TbMgSb (space group P4/nmm) / r2SCAN+rVV10 / area-averaged γ of the equilibrium crystal shape (ECS): 0.74 J/m^2 / area fraction of the dominant facet family in the Wulff shape: 74 % / degree of flatness of the equilibrium particle shape: 1.19 / elongation of the equilibrium crystal habit: 1 / Wadell sphericity of the Wulff polyhedron: 0.87 / formation energy of a 5 nm nanoparticle: -0.628 eV/atom
HfZr2C2 (space group C2/m, no. 12) / r2SCAN / area-averaged γ of the equilibrium crystal shape (ECS): 2.03 J/m^2 / area fraction of the dominant facet family in the Wulff shape: 55 % / degree of flatness of the equilibrium particle shape: 1.02 / elongation of the equilibrium crystal habit: 1.04 / Wadell sphericity of the Wulff polyhedron: 0.86 / formation energy of a 5 nm nanoparticle: -0.623 eV/atom
Ca2HfO4 (space group Pbca) / r2SCAN / area-averaged γ of the equilibrium crystal shape (ECS): 1.16 J/m^2 / area fraction of the dominant facet family in the Wulff shape: 30 % / degree of flatness of the equilibrium particle shape: 1.032 / elongation of the equilibrium crystal habit: 1.1 / Wadell sphericity of the Wulff polyhedron: 0.90 / formation energy of a 5 nm nanoparticle: -3.359 eV/atom
BaZn2O3 (space group Cmc2_1, no. 36) / r2SCAN / area-averaged γ of the equilibrium crystal shape (ECS): 0.83 J/m^2 / area fraction of the dominant facet family in the Wulff shape: 34 % / degree of flatness of the equilibrium particle shape: 1.23 / formation energy of a 5 nm nanoparticle: -1.941 eV/atom
LaPtSn2 (space group Cmcm) / r2SCAN+rVV10 / area-averaged γ of the equilibrium crystal shape (ECS): 1.006 J/m^2 / area fraction of the dominant facet family in the Wulff shape: 49 % / degree of flatness of the equilibrium particle shape: 1.02 / elongation of the equilibrium crystal habit: 1.2 / Wadell sphericity of the Wulff polyhedron: 0.94 / formation energy of a 5 nm nanoparticle: -0.756 eV/atom
MgZr2In5 (space group P4/mmm, no. 123) / r2SCAN / area-averaged γ of the equilibrium crystal shape (ECS): 0.74 J/m^2 / degree of flatness of the equilibrium particle shape: 1 / elongation of the equilibrium crystal habit: 1.03 / Wadell sphericity of the Wulff polyhedron: 0.89 / formation energy of a 5 nm nanoparticle: -0.196 eV/atom
SrIr6Si4 (space group P-6m2, no. 187) / r2SCAN / area-averaged γ of the equilibrium crystal shape (ECS): 1.96 J/m^2 / degree of flatness of the equilibrium particle shape: 1.134 / elongation of the equilibrium crystal habit: 1 / Wadell sphericity of the Wulff polyhedron: 0.95 / formation energy of a 5 nm nanoparticle: -0.534 eV/atom
Ba2PaP3 (space group C2/m, no. 12), face: (0 0 1) / r2SCAN / area-averaged γ of the equilibrium crystal shape (ECS): 0.51 J/m^2 / area fraction of the dominant facet family in the Wulff shape: 66 % / degree of flatness of the equilibrium particle shape: 1.02 / elongation of the equilibrium crystal habit: 1.03 / Wadell sphericity of the Wulff polyhedron: 0.81 / formation energy of a 5 nm nanoparticle: -1.235 eV/atom
Nb5Re (space group Cmmm) / r2SCAN / area-averaged γ of the equilibrium crystal shape (ECS): 2.59 J/m^2 / area fraction of the dominant facet family in the Wulff shape: 39.4 % / degree of flatness of the equilibrium particle shape: 1.02 / elongation of the equilibrium crystal habit: 1.01 / Wadell sphericity of the Wulff polyhedron: 0.96 / formation energy of a 5 nm nanoparticle: 0.191 eV/atom
CrP4 (space group C2/c, no. 15) / PBEsol / area-averaged γ of the equilibrium crystal shape (ECS): 1.16 J/m^2 / area fraction of the dominant facet family in the Wulff shape: 39 % / degree of flatness of the equilibrium particle shape: 1.021 / elongation of the equilibrium crystal habit: 1.06 / Wadell sphericity of the Wulff polyhedron: 0.90 / formation energy of a 5 nm nanoparticle: -0.245 eV/atom
Sc10Ga3Sb3 (space group Amm2, no. 38) / r2SCAN / area-averaged γ of the equilibrium crystal shape (ECS): 1.30 J/m^2 / area fraction of the dominant facet family in the Wulff shape: 21 % / degree of flatness of the equilibrium particle shape: 1.168 / elongation of the equilibrium crystal habit: 1.02 / Wadell sphericity of the Wulff polyhedron: 0.96 / formation energy of a 5 nm nanoparticle: -0.590 eV/atom
Ti2Ta2C3 (space group R-3m), face: (0 1 2) / r2SCAN / area-averaged γ of the equilibrium crystal shape (ECS): 2.22 J/m^2 / area fraction of the dominant facet family in the Wulff shape: 91.7 % / degree of flatness of the equilibrium particle shape: 1 / elongation of the equilibrium crystal habit: 1.06 / Wadell sphericity of the Wulff polyhedron: 0.82 / formation energy of a 5 nm nanoparticle: -0.653 eV/atom
BaSn3O4 (space group P-62c, no. 190) / r2SCAN / area-averaged γ of the equilibrium crystal shape (ECS): 0.46 J/m^2 / degree of flatness of the equilibrium particle shape: 1 / elongation of the equilibrium crystal habit: 1.62 / Wadell sphericity of the Wulff polyhedron: 0.88 / formation energy of a 5 nm nanoparticle: -1.780 eV/atom
Na2PdF5 (space group C2/c, no. 15) / r2SCAN+rVV10 / area-averaged γ of the equilibrium crystal shape (ECS): 0.44 J/m^2 / area fraction of the dominant facet family in the Wulff shape: 38 % / degree of flatness of the equilibrium particle shape: 1.22 / elongation of the equilibrium crystal habit: 1.14 / Wadell sphericity of the Wulff polyhedron: 0.874 / formation energy of a 5 nm nanoparticle: -2.248 eV/atom
Sc3Te2S2 (space group R-3m) / r2SCAN+rVV10 / area-averaged γ of the equilibrium crystal shape (ECS): 0.367 J/m^2 / area fraction of the dominant facet family in the Wulff shape: 60 % / degree of flatness of the equilibrium particle shape: 3.45 / elongation of the equilibrium crystal habit: 1 / Wadell sphericity of the Wulff polyhedron: 0.71 / formation energy of a 5 nm nanoparticle: -1.655 eV/atom
Ta4N5 (space group I4/m, no. 87) / PBEsol / area-averaged γ of the equilibrium crystal shape (ECS): 1.684 J/m^2 / area fraction of the dominant facet family in the Wulff shape: 58 % / degree of flatness of the equilibrium particle shape: 1.03 / elongation of the equilibrium crystal habit: 1 / Wadell sphericity of the Wulff polyhedron: 0.83 / formation energy of a 5 nm nanoparticle: -1.095 eV/atom
W2CoB2 (space group Immm) / r2SCAN / area-averaged γ of the equilibrium crystal shape (ECS): 3.46 J/m^2 / area fraction of the dominant facet family in the Wulff shape: 52.5 % / degree of flatness of the equilibrium particle shape: 1.01 / elongation of the equilibrium crystal habit: 1 / Wadell sphericity of the Wulff polyhedron: 0.95 / formation energy of a 5 nm nanoparticle: -0.146 eV/atom
Mn7Fe (space group P4/mmm, no. 123) / r2SCAN / area-averaged γ of the equilibrium crystal shape (ECS): 1.70 J/m^2 / degree of flatness of the equilibrium particle shape: 1 / elongation of the equilibrium crystal habit: 1 / Wadell sphericity of the Wulff polyhedron: 0.95 / formation energy of a 5 nm nanoparticle: 0.225 eV/atom
IrGe (space group Pnma, no. 62) / r2SCAN / area-averaged γ of the equilibrium crystal shape (ECS): 1.617 J/m^2 / area fraction of the dominant facet family in the Wulff shape: 36 % / degree of flatness of the equilibrium particle shape: 1.12 / elongation of the equilibrium crystal habit: 1.13 / Wadell sphericity of the Wulff polyhedron: 0.93 / formation energy of a 5 nm nanoparticle: -0.132 eV/atom
trirutile-type Bi2MgO6 / r2SCAN / area-averaged γ of the equilibrium crystal shape (ECS): 1.04 J/m^2 / area fraction of the dominant facet family in the Wulff shape: 41 % / degree of flatness of the equilibrium particle shape: 1 / elongation of the equilibrium crystal habit: 1.12 / Wadell sphericity of the Wulff polyhedron: 0.962 / formation energy of a 5 nm nanoparticle: -1.284 eV/atom
Ba5In4Bi5 (space group P4nc) / r2SCAN (remark: with most of the surface rearranged) / area-averaged γ of the equilibrium crystal shape (ECS): 0.47 J/m^2 / area fraction of the dominant facet family in the Wulff shape: 28 % / degree of flatness of the equilibrium particle shape: 1.15 / elongation of the equilibrium crystal habit: 1 / Wadell sphericity of the Wulff polyhedron: 0.97 / formation energy of a 5 nm nanoparticle: -0.709 eV/atom
PtTe5 (space group P-3m1, no. 164) / r2SCAN+rVV10 (remark: with most of the surface rearranged) / area-averaged γ of the equilibrium crystal shape (ECS): 0.314 J/m^2 / area fraction of the dominant facet family in the Wulff shape: 60 % / degree of flatness of the equilibrium particle shape: 1.93 / elongation of the equilibrium crystal habit: 1 / formation energy of a 5 nm nanoparticle: -0.073 eV/atom
Sc4As3S (space group R-3m, no. 166) / r2SCAN+rVV10 / area-averaged γ of the equilibrium crystal shape (ECS): 0.86 J/m^2 / area fraction of the dominant facet family in the Wulff shape: 99 % / degree of flatness of the equilibrium particle shape: 1.003 / elongation of the equilibrium crystal habit: 1 / Wadell sphericity of the Wulff polyhedron: 0.81 / formation energy of a 5 nm nanoparticle: -1.608 eV/atom
Nb2Se2S (space group P2_1/m, no. 11) / r2SCAN / area-averaged γ of the equilibrium crystal shape (ECS): 0.36 J/m^2 / area fraction of the dominant facet family in the Wulff shape: 64 % / degree of flatness of the equilibrium particle shape: 3.51 / elongation of the equilibrium crystal habit: 1.03 / Wadell sphericity of the Wulff polyhedron: 0.68 / formation energy of a 5 nm nanoparticle: -1.023 eV/atom